Compound, Method, Remark, 0 K thermochemical limit for the reaction [eV]
gas-phase ion-pair formation e⁻ + Ir(MeCp)(CO)2 → Ir(MeCp)(CO)⁻ + CO⁺ + e⁻, r2SCAN-D4//ωB97X-D3(BJ), not checked against measurements, 15.37
"dissociative electron ionisation of an isolated Ir(O)H molecule giving neutral IrO, H⁺ and 2 outgoing electrons", B2GP-PLYP-D3(BJ)//ωB97X-D3(BJ), not checked against measurements; a ground state's spin is unsure, 16.58
the gas-phase dissociative ionization e⁻ + ZnEtBr → ZnBr⁺ + C2H5 + 2 e⁻, CCSD(T)//ωB97X-D3(BJ), not checked against measurements, 11.67
gas-phase dissociative electron attachment e⁻ + SbH2(tBu) → SbH2⁻ + tBu, PBE0-D3(BJ)//ωB97X-D3(BJ), not checked against measurements, 0.64